Calculated properties

defect chalcopyrite CdAl2Te4 by GLLB-SC → average electron effective mass 0.21 m₀
ordered Hg0.5Zn0.5O [R-3m, no. 166] by HSE06 → average electron effective mass 0.36 m₀
C14H12N2O4 [P-1, no. 2] by r2SCAN+D3(BJ) (remark: doubtful) → average electron effective mass 3.08 m₀
Mg5ZnSTe5 [P3m1] by r2SCAN → average electron effective mass 0.20 m₀
ZnSiPAs [Cc, no. 9] by r2SCAN → average electron effective mass 0.35 m₀
ordered In0.75Ga0.25Te0.25Se0.5S0.25 [Cm, no. 8], Cm order with 50% unlike pairs by rev-vdW-DF2 → average electron effective mass 0.08 m₀
ordered Cd0.2Zn0.8S0.2Se0.8 [I-4m2, no. 119] by PBEsol → average electron effective mass 0.09 m₀
LiGaSe2 [P-4m2, no. 115] by TASK → average electron effective mass 0.24 m₀